Calculated properties

Within r²SCAN, Ce4CS3 (space group P2/c) is found to have an EF-referenced center of mass of the occupied S 3p partial DOS of -4.45 eV.
barium diselenide (space group C2/c) was studied in r2SCAN+rVV10, where its average Bader volume of Ba equals 27.8 Å³ and its average Bader volume of Se equals 35.6 Å³.
In2La5Ge (space group Pbam) was studied in r²SCAN, where its 5p orbital population per In atom (occupied states) equals 2.2, its EF-referenced center of mass of the occupied In 5p partial DOS equals -1.15 eV, its 4s orbital population per Ge atom (occupied states) equals 1.3, its EF-referenced center of mass of the occupied Ge 4s partial DOS equals -8.05 eV, its 4p orbital population per Ge atom (occupied states) equals 2.8 and its EF-referenced center of mass of the occupied Ge 4p partial DOS equals -1.97 eV.
Within r²SCAN, NiMnScSi2 (space group I-4m2) is found to have a mean Bader charge on scandium atoms of 1.61 e, a mean Bader charge on manganese atoms of 0.34 e, a mean Bader charge on nickel atoms of -0.55 e and a mean Bader charge on silicon atoms of -0.70 e.
Within r2SCAN+rVV10, IrTb7Br12 (space group R-3) is found to have a formation energy per atom of -1.88 eV atom⁻¹.
Within r2SCAN+rVV10, CsCmGeS4 (space group P212121) is found to have a total magnetic moment of 0.00 μB per formula unit.
Within r²SCAN, Co3MnNb2 (space group R-3m) is found to have a formation energy per atom of -0.07 eV atom⁻¹.
Within r²SCAN, GaPtScSi (space group Amm2) is found to have a Sc 3d PDOS at EF (states/eV/Sc atom) of 0.52, a Pt 5d PDOS at EF (states/eV/Pt atom) of 0.14, a Ga 4s PDOS at EF (states/eV/Ga atom) of 0.023, a Ga 4p PDOS at EF (states/eV/Ga atom) of 0.16 and a Si 3p PDOS at EF (states/eV/Si atom) of 0.12.
RuNiBa2Si2 (space group P-4m2) was studied in HSE06, where its calculated band gap equals 0.00 eV.
Nb6Mo5Ir (space group Immm) was studied in r²SCAN, where its nearest-neighbour Nb–Mo distance equals 2.77 angstrom and its nearest-neighbour Nb–Ir distance equals 2.79 angstrom.
Within r2SCAN+rVV10, C3H3Br2Cu2N3 (space group P63mc) is found to have a hole effective mass along the c axis of 3.0 mₑ.
Y3Ni7As4 (space group C2/m) was studied in r²SCAN, where its absorption cross section per unit volume of a small sphere in water from 400 to 700 nm equals 15 μm²/μm³ and its absorption cross section per unit volume of a small sphere in water from 700 to 1350 nm equals 6.6 μm²/μm³.